Simulation summary

* (100) sodium aluminum iodide surface in Pnma, terminated by 2 I, with Na beneath: r2SCAN+rVV10 γ_surf 0.14 J/m^2
* (001) SnSbBS4 surface in P21, SbS-terminated, with BS beneath, from the bulk band edges: r2SCAN+rVV10 electron affinity χ 3.66 eV